Zr(HPO4)F2 in P-1 was studied in hybrid DFT (HSE06), where its computed direct gap E_g^dir equals 6.58 eV.
ZrCu₂O₄ in I4₁/a, tetragonal was studied in hybrid DFT (HSE06), where its computed direct gap E_g^dir equals 3.52 eV, its computed E_g (with SOC) equals 2.72 eV, its calculated density equals 6.60 g/cm^3 and its energy above the convex hull of competing phases equals 47 meV atom⁻¹.